Simulation summary

With OFR2, we obtain for AsB2In2N3 (P3m1) (remark: doubtful: it includes the strain energy of another functional's geometry) a ΔHf of -0.08 eV per atom.
Calculations on Nb15Ti (Pm-3m) with GGA-PBEsol yield a lowest Γ-point phonon frequency excluding acoustic modes (imaginary reported as negative) of 103.4 cm⁻¹.